Calculated properties

r2SCAN+rVV10 run on amorphous Si3N4 with NH2 and NH surface densities of 4.3 and 4.3 nm⁻², respectively, surface Si atom (bonded to 3 N, and to F of the adsorbate; 1.8 Å below the adsorbate-free surface's top heavy atom) beside reacted hexafluorobutadiene (split into C4F5 (on N) and F (on Si)), adsorption density 0.86 nm⁻² (remark: one small patch, and a learned potential made the glass; the surface is metastable, as it has a lower form; other products may be lower) finished: minimum Si–N bond length = 1.72 Å, Si-N bond length (max) = 1.77 Å, surface–adsorbate Si–F bond length = 1.60 Å